First-principles data

At the r2SCAN meta-GGA level, the V_Si (q = 0) defect in LaCu₆Si₂ (lanthanum copper silicide) (P4/mmm) (36-atom simulation cell) shows a density of states within about 0.4 eV of the Fermi energy of 0.359 states/eV per atom.
At the mBEEF level, the V_Se (q = 0) defect in a sheet of BiBrSe (pure-element reservoirs, 36-atom supercell) (remark: doubtful: it includes the strain energy of another functional's geometry) shows a formation energy E_f of 1.99 eV.
According to DFT (PBEsol), the V_B (q = 0) defect in Pd₇B₃ (palladium boride) (P6₃mc) (40-atom simulation cell) has a density of states within about 0.4 eV of the Fermi energy of 0.371 states/eV per atom.
According to r2SCAN+D3(BJ)-ATM, Se substituting for P (site 3 of 10) in SrSi7P10 (P1) (1 in 20) (remark: doubtful: it includes the strain energy of another functional's geometry) has an energy of substitution of 0.74 eV.
At the DFT (PBEsol) level, Ti₂Zn₅Si (titanium zinc silicide) (Pbam) (remark: without LO-TO splitting) shows an ω_max(Γ) of 370 cm-1.
At the DFT (PBEsol) level, La substituting for Sr in Sr2Pd4InAs3 (C222) (1 in 6) shows a density of states within about 0.4 eV of the Fermi energy of 0.529 states/eV per atom.
According to DFT-LDA, HfZrTiN₃ (hafnium zirconium titanium nitride) (P2/m) has a density of states within about 0.4 eV of the Fermi energy of 0.345 states/eV per atom.
At the HSEsol level, Nb8Pt (I4/mmm) shows a density of states within about 0.2 eV of the Fermi energy of 0.640 states/eV per atom.
According to vdW-DF3-opt1, AlAs₂Ga₃Sb₂ (C2) has a computed largest gap near EF of 0.296 eV and a computed HOMO-LUMO gap of 0.296 eV.
According to PET-MAD-S 1.6+D3(BJ) (machine-learned potential), C₂F₄LuSc₃ (Cm) (remark: doubtful: it relaxed to a cell whose proportions differ from the given one's by over 8%) has a vt (polycrystal) of 3.236 km s⁻¹ and a Debye characteristic temperature from elastic data of 460.3 K.
At the DFT (PBEsol) level, Ba2GaSn6 (Fm-3m) shows a computed bandgap energy of 0.00 eV.
At the HSE06 hybrid DFT level, the Mn_Hf defect in HfTiP (hafnium titanium phosphide) (P31m) (site fraction 1/9) shows an energy of substitution of 1.67 eV.
According to r2SCAN meta-GGA, the Al_Hg defect in ordered Hg₀.₂₅Zn₀.₇₅O (Pmn2₁) (site fraction 1/4) has an energy of substitution of -6.23 eV.
At the revM11 level, the V_O (q = 0) defect (site 5 of 5) in γ-Ge₄O₉Pb (28-atom simulation cell) shows a computed largest gap near EF of 8.525 eV and a computed HOMO-LUMO gap of 8.525 eV.
At the AM05 level, Cu₄F₄OSSe₂Sr₄ (I4mm) (remark: doubtful) shows a directional harmonic mean hole mass ⟨1/mh*⟩⁻¹ of 0.848 mₑ.
According to DFT (PBEsol), the Ga_Zn defect in Rh-Zn-Sn compound Rh₂ZnSn₄ (R-3m) (site fraction 1/4) has an energy of substitution of -0.25 eV.